P-site-doped InP (F-43m) with 3.1×10²⁰ C atoms per cm³ (1.56% of that sublattice), periodic array of neutral dopants, at the undoped r2SCAN+rVV10 lattice, no spin-orbit coupling by LAK on r2SCAN geometries (remark: not checked against measurements) => band velocity relative to the undoped band's (corrected for the array's band folding, at the Fermi surface) 0.98, spectral weight kept by the unfolded band (at the Fermi surface) 98 %, share of the band on C (at the Fermi surface) 2.1 %, share of the band on the replaced atom before doping (at the Fermi surface) 1.2 %
pair of neutral C and Os atoms in vacuum, lowest electronic state found, relative to the separate atoms by scalar-relativistic LDA (remark: not checked against measurements) => interaction energy (0.2 Å apart) 7199.3 eV, interaction energy (0.25 Å apart) 4400.3 eV, interaction energy (0.3 Å apart) 2870.2 eV, interaction energy (0.35 Å apart) 1933.0 eV, interaction energy (0.4 Å apart) 1334.8 eV, interaction energy (0.45 Å apart) 946.4 eV
YCp3 adsorbed on α-cristobalite SiO2(101) with 4.9 single silanols per nm², coverage 0.61 per nm², intact by r2SCAN+rVV10 => net Bader charge on the adsorbate 0.05 e, vacuum level shift on adsorption 0.04 eV
bare amorphous Al2O3, reaction Al* + 3 H(Me2amd)(g) → Al vacancy holding 3 H + Al(Me2amd)3(g) (Me2amd = N,N'-dimethylacetamidinate) at a top Al atom (originally bonded to 3 O), 1.11 nm² cell by RPBE//r2SCAN+rVV10 (remark: r2SCAN+rVV10 missed its lab check on which materials etch; one patch of a glass that a learned potential made) => overall reaction energy per atom removed -0.86 eV